{"formula": "4H-silicon carbide", "case": "pair made of substitutional chlorine on the carbon site and substitutional arsenic on the silicon site, 4H polytype, charge -1, spin 1/2, on the hexagonal site of C and the hexagonal site of Si, about C1 symmetry, nucleus: Cl with 2 Si at 2.12 to 2.40 Å, part of the defect, 2.4 Å from the atom with the most spin", "xc": "PBEsol on HSE06 geometries", "³⁵Cl quadrupole coupling constant [MHz]": -22.3, "spin density integrated over the atom's Voronoi cell [electrons]": 0.018}
{"formula": "monoclinic hafnium oxide", "case": "pair made of substitutional titanium on the hafnium site and substitutional nitrogen on the oxygen site, charge -1, on the O site with 4 Hf at 2.14 to 2.25 Å, atom: Ti with 1 N at 1.94 Å and 6 O at 1.96 to 2.35 Å, part of the defect", "xc": "DFT-r2SCAN", "ground-state q_Bader(Ti) [e]": 2.25}
{"formula": "heavily doped InAs (F-43m) with 3.12% substitution of In by Mn ([Mn] = 5.6×10²⁰ cm⁻³)", "case": "periodic neutral dopants, pristine r2SCAN+rVV10 cell", "xc": "DFT-r2SCAN", "remark": "not checked against measurements", "⟨Δa/a⟩ expected on full cell relaxation [%]": -0.182, "linear lattice strain per unit dopant concentration [Å³]": -3.27, "calculated lattice-strain component of ΔE_g upon doping [eV]": 0.030}
{"formula": "platinum (Pt)", "sg": "#225", "case": "P at a vacancy trap site, P adjacent to 8 Pt, relative to the vacancy-free host and P2 gas", "xc": "RPBE on rescaled r2SCAN geometries", "remark": "not checked against measurements; run without spin, though r2SCAN would give the crystal moments", "heat of solution without zero-point correction [eV]": -0.70, "solution energy E_sol with r²SCAN ZPE [eV]": -0.69}
{"formula": "tantalum diboride (TaB2)", "sg": "#191", "case": "potassium diffusion via vacancies, substitutional on the Ta site, paired with V_Ta", "xc": "PBEsol on r2SCAN geometries", "remark": "not checked against measurements", "binding energy of the solute–vacancy pair (positive values mean binding) [eV]": -0.02}
{"formula": "bare (110) facet of InP", "case": "etch step PF3(g) → F (on 1 In) + PF2 (on 1 P) (PF3 breaking its P-F bond), 1.47 nm² surface cell", "xc": "RPBE//r2SCAN+rVV10", "remark": "not checked against measurements", "adsorption energy before reaction (negative if bound) [eV]": 0.11, "ΔE from the separated reactants to the product [eV]": 0.40}
{"formula": "interstitial O in the near-interface region of the SiO2/GaN(1-100) system", "case": "defect bonded to 2 Ga and 1 Si at q = +2 and to 1 Ga and 1 Si at q = -2, located in amorphous SiO2 0.7 Å from interface 1", "xc": "DFT-HSE06", "remark": "one site in one model; includes a wider rearrangement of the stack; the defect moves or rebonds away from this site; this method missed its lab check; includes rebonding", "defect level above the GaN VBM for a change of charge from +2 to +1 with atoms frozen in the initial-state geometry [eV]": 2.32, "E(q = +1, geometry of q = +2) − E(q = +1, relaxed geometry) [eV]": 1.35, "defect level above the GaN VBM for a change of charge from +1 to +2 with atoms frozen in the initial-state geometry [eV]": -0.14, "E(q = +2, geometry of q = +1) − E(q = +2, relaxed geometry) [eV]": 1.11, "configuration-coordinate difference ΔQ between the +2 and +1 charge states [amu^½ Å]": 4.5}
{"formula": "Al7BN8", "sg": "#8", "case": "substitutional platinum on the aluminum site, ordered-alloy cell, site 4b, N coordination number 4, mean interatomic distance to these N atoms 1.90 Å", "xc": "r2SCAN with HSE06 band edges", "remark": "spin-orbit coupling matters here, and is left out; less sure for a partly filled d or f shell; the host's gap may be too narrow", "(+2/+1) charge transition level above the VBM [eV]": 0.81, "(+2/+1) charge transition level below the CBM [eV]": 4.28, "(+1/0) charge transition level above the VBM [eV]": 2.18, "(+1/0) charge transition level below the CBM [eV]": 2.91, "(0/−1) charge transition level above the VBM [eV]": 2.79, "(0/−1) charge transition level below the CBM [eV]": 2.30}
{"formula": "CF2 on GaN(10-10) where each outermost Ga holds one OH and each outermost N holds one H", "case": "associative (non-dissociative) adsorption at 1.01 nm⁻²", "xc": "r2SCAN+rVV10", "remark": "at best metastable, as a reacted form is lower in r2SCAN+rVV10; a bond of the surface opens", "adsorbate charge state from Bader charge analysis (net charge, electron gain negative) [e]": -0.20, "E_vac(after adsorption) − E_vac(before adsorption) [eV]": 0.29}
{"formula": "a-InGaZnO4 terminated by OH at an areal density of 6.9 nm⁻²", "case": "band of the Ga-O stretch of OH bonded to Ga (one mode per cell) at the reacting site before the step O-H* + O-SiH2(NEt2)* → (O)2SiH2* + HNEt2 (earlier: SiH2(NEt2)2 binds at O-H and loses NEt2 as HNEt2), cell area 1.2 nm²", "xc": "r2SCAN+rVV10", "remark": "not checked against measurements; one small patch, and a learned potential made the glass", "surface-normal component of the infrared intensity per cell [km/mol]": 30}
{"formula": "magnesium oxide (MgO)", "sg": "#225", "case": "substitutional platinum on the magnesium site, charge +1, spin 1/2, about D4h symmetry, nucleus: Pt with 6 O at 2.06 to 2.26 Å, part of the defect and with the most spin", "xc": "DD-PBE0 on HSE06 geometries", "remark": "transition-metal guests' couplings missed their lab check; much of the isotropic part may be the PAW potential's error; the orbital term is left out, and may be large", "isotropic hfcc for ¹⁹⁵Pt [MHz]": -272}
{"formula": "OsAl", "sg": "Pm-3m", "case": "Zn migration by the vacancy mechanism, on Os's site, paired with a vacancy of Os", "xc": "optB86b-vdW on r2SCAN geometries", "remark": "not checked against measurements", "binding energy of the solute–vacancy pair (positive values mean binding) [eV]": 0.26}
{"formula": "amorphous SiO2 bearing 2.1 trimethylsiloxy (OSiMe3) groups and 2.1 OH groups per nm²", "case": "one impact of a neutral 50 eV Ar atom, normal incidence, impact parameter 1.65 Å to H (1.5 Å above the top) and 0.92 Å to O (1.2 Å below the top), slab at 0 K", "xc": "r2SCAN molecular dynamics", "remark": "the total energy wasn't well conserved; the slab is thin for this impact; one trajectory, not a mean; a learned potential made the glass", "kinetic energy of the remaining atoms at the end of the simulation (439 fs) [eV]": 13.53, "change in potential energy ΔU at the end of the trajectory, t = 439 fs [eV]": 15.92, "final energy loss to the surrounding solid through damping after 439 fs [eV]": 19.17}
{"formula": "cubic zinc telluride", "case": "zinc vacancy, total magnetization (μB): 0 for q = 0, 1 for q = -1", "xc": "DFT-r2SCAN", "remark": "the spin is unsure; one charge would lose its carrier to a band; from an extrapolated curve; such values missed their lab check", "Franck–Condon relaxation energy in charge state 0 after a vertical transition from charge state -1 [eV]": 0.59}
{"formula": "substitutional Be on the Ga site at the 180° domain wall lying in the (21-30) plane of wurtzite GaN", "case": "IDB* wall with one kink per 2.5 unit cells, moving by kink propagation, q = -1, wall area per defect 87 Å²", "xc": "HSE06 on r2SCAN+rVV10 geometries", "remark": "not checked against measurements", "activation energy for motion of an equal area of pristine domain wall [eV]": 1.137}
{"formula": "O vacancy with added SH near the interface of amorphous Al2O3 on amorphous InGaZnO4", "case": "0.2 Å from interface 1 on the amorphous InGaZnO4 side", "xc": "DFT-HSE06", "remark": "one site in one model; the passivant doesn't stay bonded at the defect", "spin-only total magnetic moment of the supercell, charge state +5 [μ_B]": 0.00}
{"formula": "amorphous In-Ga-Zn oxide (In:Ga:Zn = 5:1:6)", "case": "O atom (bonded to 4 Zn; 3.55 Å from the defect) at interstitial H (charge -1; as a hydroxyl; nearest metals Zn at 2.4 Å, Zn at 2.4 Å, Zn at 2.4 Å, Ga at 2.6 Å and In at 2.7 Å)", "xc": "DFT-r2SCAN", "remark": "not checked against measurements; a learned potential made the glass; it may ionize in a larger cell; metals trap two of the electrons, and in HSE06 such forms are almost never as stable as charge +1; includes a lasting rearrangement of the glass; without the cell's charged background, about 0.2 eV higher per unit of positive charge; with the core hole its sign may differ", "O 1s XPS binding energy shift (initial-state approximation) referenced to the mean of all O sites in the defect-free film [eV]": -0.13, "O 1s BE shift (initial state only, same atom, defective minus pristine) [eV]": -0.22}
{"formula": "In_i in amorphous Ta40W35Si25", "case": "initially placed in the largest voids and relaxed, averaged over sites", "xc": "RPBE on r2SCAN geometries", "remark": "the same calculation in r2SCAN missed its lab check; a learned potential made the glass; some hops end in hardly any well; single hops understate the barrier to diffusion", "lowest barrier for a single hop [eV]": 1.45}
{"formula": "zirconium-doped Ga2O3 in the α (R-3c) phase (Zr on 3.12% of Ga sites, 1.3×10²¹ Zr atoms per cm³)", "case": "periodic dopants in charge state q = 0, undoped lattice parameters from r2SCAN, w/o SOC", "xc": "HSE06 on r2SCAN geometries", "remark": "not checked against measurements", "rigid-band E_F − E_CBM of the pure host at equal electron concentration [eV]": 1.294, "g(E_F) of the undoped host in the rigid-band model at equal electron concentration [per eV per cm³]": 1.9e+21}
{"formula": "the reaction Hf(CH3O)(MeCp)(CH3)* → Hf(MeCp)(CH3)* + CH3O* on Si-terminated HfSi(210) (axes b < c < a)", "xc": "r2SCAN+rVV10//rev-vdW-DF2", "remark": "the same calculation in rev-vdW-DF2 missed its lab check", "energy barrier for the surface reaction from the adsorbed initial state [eV]": 1.42}
{"formula": "amorphous In-Ga-O with In:Ga = 1:2", "case": "H atom (neighbours In at 1.87 Å (which has 5 O), In at 1.96 Å (6 O); nearest O at 2.39 and 2.44 Å) at an O vacancy with one H 2.5 Å away (charge 0; as H on metal; the missing O was bonded to 1 In and 3 Ga; the metals nearest to the vacant site are Ga at 1.8 Å, Ga at 2.0 Å, Ga at 2.3 Å, In at 2.6 Å and Ga at 3.2 Å)", "xc": "HSE06 on r2SCAN geometries", "remark": "a learned potential made the glass; this form is never the stable one in HSE06", "local s spin magnetization inside the PAW sphere [electrons]": 0.011}
{"formula": "amorphous In2O3", "case": "H atom (of a hydroxyl; nearest O at 0.992 and 1.74 Å; its O has In at 2.15 Å (which has 6 O), In at 2.25 Å (6 O), In at 2.27 Å (6 O)) at interstitial H (charge +1; as a hydroxyl; nearest metals In at 2.6 Å, In at 2.6 Å, In at 2.6 Å, In at 2.7 Å and In at 2.8 Å)", "xc": "HSE06 on r2SCAN geometries", "remark": "such values missed their lab check, which had only other elements; a learned potential made the glass", "²H quadrupolar coupling constant (C_Q) [MHz]": 0.212, "η_Q": 0.04}
{"formula": "interstitial H diffusion along the (011) twin boundary in C54-type TiSi2", "case": "a < b < c", "xc": "DFT-PBEsol", "remark": "not checked against measurements", "migration energy barrier in the [100] direction [eV]": 0.97, "migration energy barrier in the [01-1] direction [eV]": 0.85, "minimum migration barrier over directions, relative to the bulk value [eV]": 0.41, "migration barrier in the easiest direction minus the bulk's, plus the segregation energy [eV]": -0.06}
{"formula": "β-Si3N4(0001) with OH and NH coverages of 6.0 and 6.0 nm⁻²", "case": "etch step (*N)2(*NH)Si(OH) + HF(g) + NH3(g) → (*N)2SiF(OH)···*NH2 + NH3(g) (HF adding across the Si-N back bond (to *NH), with NH3 as the proton's relay), 1.50 nm² surface cell", "xc": "r2SCAN+rVV10", "remark": "not checked against measurements; the surface is metastable, as it has a lower form", "reaction energy from separated reactants to separated products [eV]": 0.32, "energy of the adsorbed products relative to the separated reactants [eV]": -0.38, "desorption energy E_des of the volatile product [eV]": 0.69}